First-principles data

| formula | symmetry | case | functional | remark | energy of substitution [eV] |
|---|---|---|---|---|---|
| In6GaPAs6 | Cm | silicon replacing arsenic (Si_As) (site 2 of 6), 1/18 substitution | r2SCAN | - | 1.7 |
| HfPt6Cu | P4/mmm | manganese replacing copper (Mn_Cu), 1/4 substitution | HSE06 | - | -1.7 |
| nickel monosilicide | Pmmn | tin replacing silicon (Sn_Si), 1/16 substitution | r2SCAN | - | 1.9 |
| Mg2RhAl3 | R-3m | gold replacing rhodium (Au_Rh), 1/4 substitution | MACE-MPA-0 (machine-learned potential) | - | 1.4 |
| Ti4Pt4GeSi3 | I-42m | Pb substituting for Si (site 2 of 2), 1 in 6 | LAK | doubtful: it includes the strain energy of another functional's geometry | 1.9 |
| PtAgCu2 | P4/mmm | palladium replacing silver (Pd_Ag), 1/8 substitution | r2SCAN | - | -0.4 |
| CaYAgIn | F-43m | Pb substituting for In, 1 in 8 | r2SCAN+rVV10 | - | -0.4 |
| NiCu7Zn4 | P-1 | Fe substituting for Cu (next to 7 Cu, 2 Ni and 3 Zn), 1 in 14 | r2SCAN | - | 0.4 |